DFT results

- Nb2 Rh1 in Fmmm, No. 69: RPA@r2SCAN ΔE<sub>f</sub> -0.24 eV atom⁻¹
- Cu1 F1 S1 Sr1 in P4/nmm, No. 129: OFR2 ΔE<sub>f</sub> -2.15 eV atom⁻¹
- Cu3ZnAl2 in P4/mmm: PET-MAD-S 1.6 (machine-learned potential) ΔE<sub>f</sub> -0.18 eV atom⁻¹
- Mo3 Ta1 in Immm, No. 71: r2SCAN ΔE<sub>f</sub> -0.13 eV atom⁻¹
- C6H8Br2N2Ni in P2/c: LDA (remark: doubtful: it includes the strain energy of another functional's geometry) ΔE<sub>f</sub> -0.34 eV atom⁻¹
- As1 Ga3 In1 Sb3 in P3m1, No. 156: SevenNet-0 (machine-learned potential) ΔE<sub>f</sub> -0.15 eV atom⁻¹
- HfMn2Ni9 in P4/mmm: r2SCAN ΔE<sub>f</sub> -0.27 eV atom⁻¹
- Cu2GaFeO4 in P-6m2: PBEsol (remark: doubtful) ΔE<sub>f</sub> -1.16 eV atom⁻¹
- As2 Cu2 Pb1 in I-42d, No. 122: OFR2 (remark: doubtful: it includes the strain energy of another functional's geometry) ΔE<sub>f</sub> 0.20 eV atom⁻¹
- Ag1 Hg2 S2 Sc1 Se2 in P1, No. 1: HSE06 (remark: doubtful: it includes the strain energy of another functional's geometry) ΔE<sub>f</sub> -0.72 eV atom⁻¹
- Ag1 Hg2 In1 S2 Se2 in P1, No. 1: PBEsol ΔE<sub>f</sub> -0.31 eV atom⁻¹
- Fe6 Ni1 Pt1 in Fm-3m, No. 225: BEEF-vdW (remark: doubtful: it includes the strain energy of another functional's geometry) ΔE<sub>f</sub> 0.02 eV atom⁻¹
- Sn3S2Te4 in P3m1: rev-vdW-DF2 ΔE<sub>f</sub> -0.17 eV atom⁻¹
- Mg5 S1 Te5 Zn1 in P3m1, No. 156: LDA ΔE<sub>f</sub> -0.82 eV atom⁻¹
- Al3 Mo1 in P6<sub>3</sub>/mmc, No. 194: MACE-MPA-0 (machine-learned potential) ΔE<sub>f</sub> -0.19 eV atom⁻¹
- Mo4Ru5Ag in C2/m: PET-MAD-S 1.6 (machine-learned potential) ΔE<sub>f</sub> 0.19 eV atom⁻¹
- Ta3 W13 in Amm2, No. 38: PET-OMAD-S (machine-learned potential) ΔE<sub>f</sub> -0.04 eV atom⁻¹
- Na2 Sn1 Te4 Zn1 in I-4, No. 82: r2SCAN ΔE<sub>f</sub> -0.65 eV atom⁻¹
- Cd<sub>2</sub>CoC<sub>10</sub>N<sub>4</sub>O<sub>8</sub>H<sub>14</sub>Cl<sub>4</sub> in P-1, No. 2: r2SCAN+rVV10 ΔE<sub>f</sub> -0.69 eV atom⁻¹
- Cd1 Cu2 O4 Si1 in Ama2, No. 40: r2SCAN ΔE<sub>f</sub> -1.35 eV atom⁻¹
- Ni1 O3 Zr1 in R-3, No. 148: HSE06 ΔE<sub>f</sub> -2.69 eV atom⁻¹
- CdZnGeO4 in P2/m: MACE-MPA-0 (machine-learned potential) ΔE<sub>f</sub> -1.52 eV atom⁻¹
- HgIn<sub>2</sub>Se<sub>4</sub> (mercury indium selenide) in I-4, No. 82: SevenNet-0+D3(BJ) (machine-learned potential) ΔE<sub>f</sub> -0.46 eV atom⁻¹
- Mg1 S2 Zn1 in P3m1, No. 156: PET-MAD-S 1.6 (machine-learned potential) ΔE<sub>f</sub> -1.33 eV atom⁻¹